Calculated properties

crystal, system, functional, remark, nuclear quadrupole coupling constant C_Q of ⁷¹Ga [MHz]
amorphous indium gallium zinc oxide with an atomic ratio of In:Ga:Zn = 2:1:1, "Ga atom (bonded to 4 O at 1.83 to 1.92 Å), defect-free, quenched sample 8", LAK on r2SCAN geometries, such values missed their lab check; a learned potential made the glass, 16.4